r2SCAN + SOC predicts that electrons in langasite-type Sr$_3$Al$_3$TaSi$_2$O$_{14}$ (remark: The electrons are so heavy that they may hop rather than move in bands, which the calculation assumes) has a Seebeck coefficient at 900 K (doping 1e+18 per cm³) of -795 μV/K, a Seebeck coefficient at 900 K (doping 1e+19 per cm³) of -597 μV/K, a Seebeck coefficient at 900 K (doping 1e+20 per cm³) of -398 μV/K and a Seebeck coefficient at 900 K (doping 1e+21 per cm³) of -192 μV/K.
HSE06 + SOC predicts that holes in rhombohedral caesium lead fluoride has a Seebeck coefficient at 900 K (doping 1e+18 per cm³) of 586 μV/K, a Seebeck coefficient at 900 K (doping 1e+19 per cm³) of 388 μV/K, a Seebeck coefficient at 900 K (doping 1e+20 per cm³) of 201 μV/K and a Seebeck coefficient at 900 K (doping 1e+21 per cm³) of 79 μV/K.
HSE06 + SOC predicts that holes in AgScS$_2$ (P$\bar{3}$m1, trigonal) has a Seebeck coefficient at 900 K (doping 1e+18 per cm³) of 747 μV/K, a Seebeck coefficient at 900 K (doping 1e+19 per cm³) of 549 μV/K, a Seebeck coefficient at 900 K (doping 1e+20 per cm³) of 356 μV/K and a Seebeck coefficient at 900 K (doping 1e+21 per cm³) of 180 μV/K.
HSE06 + SOC predicts that holes in Bi$_2$TeS$_2$ (R3m, rhombohedral) has a Seebeck coefficient at 900 K (doping 1e+18 per cm³) of -74 μV/K, a Seebeck coefficient at 900 K (doping 1e+19 per cm³) of 121 μV/K, a Seebeck coefficient at 900 K (doping 1e+20 per cm³) of 284 μV/K and a Seebeck coefficient at 900 K (doping 1e+21 per cm³) of 140 μV/K.
HSE06 + SOC predicts that holes in Sc$_2$HfS$_5$ (Cmcm, orthorhombic) has a Seebeck coefficient at 900 K (doping 1e+18 per cm³) of 614 μV/K, a Seebeck coefficient at 900 K (doping 1e+19 per cm³) of 416 μV/K, a Seebeck coefficient at 900 K (doping 1e+20 per cm³) of 227 μV/K and a Seebeck coefficient at 900 K (doping 1e+21 per cm³) of 81 μV/K.
HSE06 + SOC predicts that holes in trilithium borate (Li$_3$BO$_3$) (P2$_1$/c, monoclinic) has a Seebeck coefficient at 900 K (doping 1e+18 per cm³) of 812 μV/K, a Seebeck coefficient at 900 K (doping 1e+19 per cm³) of 614 μV/K, a Seebeck coefficient at 900 K (doping 1e+20 per cm³) of 415 μV/K and a Seebeck coefficient at 900 K (doping 1e+21 per cm³) of 218 μV/K.
r2SCAN + SOC predicts that holes in RbAlSiO4 (Pna21) has a Seebeck coefficient at 900 K (doping 1e+18 per cm³) of 812 μV/K, a Seebeck coefficient at 900 K (doping 1e+19 per cm³) of 614 μV/K, a Seebeck coefficient at 900 K (doping 1e+20 per cm³) of 416 μV/K and a Seebeck coefficient at 900 K (doping 1e+21 per cm³) of 218 μV/K.
HSE06 + SOC predicts that holes in potassium dioxodithiomolybdate (K$_2$MoO$_2$S$_2$) (C2/c, monoclinic) has a Seebeck coefficient at 900 K (doping 1e+18 per cm³) of 732 μV/K, a Seebeck coefficient at 900 K (doping 1e+19 per cm³) of 533 μV/K, a Seebeck coefficient at 900 K (doping 1e+20 per cm³) of 335 μV/K and a Seebeck coefficient at 900 K (doping 1e+21 per cm³) of 133 μV/K.
HSE06 + SOC predicts that holes in BaCuTeF (P4/nmm, tetragonal) has a Seebeck coefficient at 900 K (doping 1e+18 per cm³) of 614 μV/K, a Seebeck coefficient at 900 K (doping 1e+19 per cm³) of 416 μV/K, a Seebeck coefficient at 900 K (doping 1e+20 per cm³) of 225 μV/K and a Seebeck coefficient at 900 K (doping 1e+21 per cm³) of 94 μV/K.
HSE06 + SOC gives holes in bismuth copper oxysulfide (BiCuOS) (P4/nmm, tetragonal) a Seebeck coefficient at 900 K (doping 1e+18 per cm³) of 342 μV/K, a Seebeck coefficient at 900 K (doping 1e+19 per cm³) of 578 μV/K, a Seebeck coefficient at 900 K (doping 1e+20 per cm³) of 388 μV/K and a Seebeck coefficient at 900 K (doping 1e+21 per cm³) of 196 μV/K.
r2SCAN + SOC gives electrons in wurtz-stannite Cu$_2$MgSiS$_4$ a Seebeck coefficient at 900 K (doping 1e+18 per cm³) of -660 μV/K, a Seebeck coefficient at 900 K (doping 1e+19 per cm³) of -465 μV/K, a Seebeck coefficient at 900 K (doping 1e+20 per cm³) of -286 μV/K and a Seebeck coefficient at 900 K (doping 1e+21 per cm³) of -133 μV/K.
r2SCAN + SOC gives holes in BaCdAsF (P4/nmm, tetragonal) a Seebeck coefficient at 900 K (doping 1e+18 per cm³) of 666 μV/K, a Seebeck coefficient at 900 K (doping 1e+19 per cm³) of 472 μV/K, a Seebeck coefficient at 900 K (doping 1e+20 per cm³) of 280 μV/K and a Seebeck coefficient at 900 K (doping 1e+21 per cm³) of 110 μV/K.
r2SCAN + SOC predicts that holes in CaSbAsO$_6$ (P$\bar{3}$1c, trigonal) (remark: The holes are so heavy that they may hop rather than move in bands, which the calculation assumes) has a Seebeck coefficient at 900 K (doping 1e+18 per cm³) of 901 μV/K, a Seebeck coefficient at 900 K (doping 1e+19 per cm³) of 703 μV/K, a Seebeck coefficient at 900 K (doping 1e+20 per cm³) of 504 μV/K and a Seebeck coefficient at 900 K (doping 1e+21 per cm³) of 307 μV/K.
r2SCAN + SOC gives holes in gamma-Ge3N4 (Fd-3m) a Seebeck coefficient at 900 K (doping 1e+18 per cm³) of 875 μV/K, a Seebeck coefficient at 900 K (doping 1e+19 per cm³) of 677 μV/K, a Seebeck coefficient at 900 K (doping 1e+20 per cm³) of 478 μV/K and a Seebeck coefficient at 900 K (doping 1e+21 per cm³) of 280 μV/K.
HSE06 + SOC predicts that electrons in caustic potash (KOH) (P2$_1$/c, monoclinic) has a Seebeck coefficient at 900 K (doping 1e+18 per cm³) of -537 μV/K, a Seebeck coefficient at 900 K (doping 1e+19 per cm³) of -340 μV/K and a Seebeck coefficient at 900 K (doping 1e+20 per cm³) of -157 μV/K.
r2SCAN + SOC predicts that electrons in NiN$_2$Se$_2$ (C2/m, monoclinic) (remark: The undoped crystal's own electrons and holes change the coefficient by 10 μV/K or more up to 10²⁰ per cm³ at 300 K, up to 10²¹ at 600 K and up to 10²¹ at 900 K, and the second set's often at heavier doping and lower temperature too. Those values hang on the gap, and on giving electrons and holes the same relaxation time. r2SCAN usually makes a gap too narrow. HSE06 gives these bands a gap of 0.30 eV) has a Seebeck coefficient at 900 K (doping 1e+18 per cm³) of -83 μV/K, a Seebeck coefficient at 900 K (doping 1e+19 per cm³) of -86 μV/K, a Seebeck coefficient at 900 K (doping 1e+20 per cm³) of -112 μV/K and a Seebeck coefficient at 900 K (doping 1e+21 per cm³) of -174 μV/K.